Simulation summary

Crystal  Space group  Case  Theory  Remark  Result
Sm2Ni2Si2I  P-4m2  -  r2SCAN  -  Wulff-shape surface energy Σγ_hkl A_hkl/ΣA_hkl 0.67 J/m^2; percentage area of the main crystallographic form in the equilibrium habit 53 %; equilibrium crystal shape (ECS) flatness 2.82; elongation ratio of the Wulff shape 1; particle sphericity from the Wulff construction 0.78; formation energy of a 5 nm nanoparticle -0.820 eV per atom
W2NiRu  Pmmn  (201) facet, spin-paired calculation  r2SCAN  -  surface formation energy 2.96 J/m^2
Zn2TiSnN4  Pmn21  (010) facet  the study of adsorption in HSE06 (starting from r2SCAN+rVV10's structures)  -  hybrid-DFT (HSE06) adsorption energy for *O 2.12 eV; hybrid-DFT (HSE06) adsorption energy for *S 0.23 eV; oxygen adsorption energy minus sulfur adsorption energy with the HSE06 hybrid functional 1.89 eV
CsAl2SbTe2  P-4m2  -  HSE06+D3  -  theoretical bandgap energy 1.79 eV
Ru3Ge  P4/mmm  (001) surface  r2SCAN  -  surface formation energy 1.54 J/m^2
Nb2CSe2  R-3m  -  r2SCAN  -  atomic volume 17.8 Å^3/atom
Ti2O3(HF)(OH)F·2H2O  P-1  -  G₀W₀@r2SCAN  -  theoretical electronic energy gap E_g in the G0W0 approximation 4.74 eV
HgIn2TiS6  I41/amd  -  r2SCAN+rVV10  -  magnetization M 0.00 μB/atom
BaRhCu  Imma  -  r2SCAN+rVV10  -  atomic volume 19.4 Å^3/atom
Mg9Ni4Cu5Sb9  I-4m2  -  r2SCAN+rVV10  -  heat of formation -0.39 eV per atom
WMo2Al  Fm-3m  -  r2SCAN  -  theoretical bandgap energy 0.00 eV
AlIrBr2Cl4  C2/c  -  r2SCAN+rVV10  -  atomic volume 23.6 Å^3/atom
Ti3Ni12Sb  Im-3m  -  r2SCAN  -  heat of formation -0.35 eV per atom
Pr2C24Br5  C2/m  -  r2SCAN+rVV10  -  shear modulus of elasticity 65 GPa; Young's modulus E 161 GPa
Ba2Cu  P-3m1  -  r2SCAN+rVV10  -  largest atomic magnetic moment 0.01 μB; saturation magnetic polarisation J_s 0.01 T; spin polarization ratio at the Fermi energy (absolute value) 15 %
Ag3Cl2F2  P-1  -  r2SCAN  the magnetic order is undecided  magnetization M 0.09 μB/atom
ZrOSe  R-3m  -  r2SCAN+rVV10  -  bulk modulus 52 GPa
AgZn2AlTeS3  Pmn21  -  HSE06  -  theoretical bandgap energy 2.81 eV
YNb4C5  C2/m  -  r2SCAN  -  crystallographic density D_x 7.21 g cm⁻³; E_compound − E_competing phases 48 meV/atom; atomisation energy per atom 7.38 eV per atom; density of states at the Fermi energy 0.35 per eV per atom
D022 WNi3  -  (112) facet, slab: large  RPBE  -  DFT-RPBE adsorption energy E_ads of C 2.13 eV; DFT-RPBE adsorption energy E_ads of O -1.21 eV; ΔE_C* − ΔE_O* (RPBE) 3.33 eV
ZrCu2As2  Pnma  -  r2SCAN+rVV10  -  atomic volume 16.5 Å^3/atom
V2O5  P4/n  ion: H, by: interstitial, directions: 3  a learned potential (on structures that it relaxed and DFT didn't)  -  MLFF-predicted migration energy E_m for 3D diffusion of H_i 0.27 eV
Sr23MoSi7PO8  Pm  -  HSE06  -  theoretical bandgap energy 0.54 eV
ScHfW3C5  Pmma  -  r2SCAN  -  magnetization M 0.00 μB/atom